Simulation summary

compound & space group & method & remark & result \\
\hline
Ca3In2 & P4/mbm & PBE & - & ρ$_{calc}$ 3.623 g/cm^3; average nearest-neighbor distance 3.271 Å; a-axis lattice constant 8.902 Å; cell parameter along the c axis 4.046 Å; mean distance between the indium site and the 9 closest atoms 3.347 Å \\
Al3 Ti2 & R-3m, No. 166 & SevenNet-l3i5 (machine-learned potential) & without LO-TO splitting & highest-frequency Γ mode without LO–TO splitting 346 cm⁻¹ \\
Re2 S1 Te3 & P3m1, No. 156 & MACE-MPA-0 (machine-learned potential) & doubtful: it includes the strain energy of another functional's geometry & heat of formation 0.11 eV atom⁻¹ \\
HfZrGe2O8 & I-4 & PBE & - & ε(0) 18.5 \\